Simulation summary

PuN3O6 [No. 160] | r²SCAN shifted to the HSE06 gap | refractive index extrapolated to infinite wavelength: 1.82 | ε∞: 3.29 | n(589 nm): 1.86 | birefringence in the long-wavelength limit: 0.098 | refractive-index anisotropy at 589 nm: 0.112 | Abbe number Vd: 21
Pd3Rb2S4 [No. 70] | r²SCAN + spin-orbit coupling | SOC-induced valence-band spin splitting: 0.00 meV | k-linear spin-splitting coefficient of the valence band: 0.00 eV Å | conduction band spin-splitting energy: 0.00 meV | spin-splitting strength α in the conduction band: 0.00 eV Å
GaAg2SrS4 [No. 121] | r2SCAN meta-GGA | size of the S NMR quadrupolar coupling CQ: 17.7 MHz | maximum sulfur nuclear quadrupole resonance (NQR) frequency: 8.87 MHz
Mn5PbCl12 [No. 12] | r²SCAN+U+rVV10 | net spin moment: 0.28 μB per atom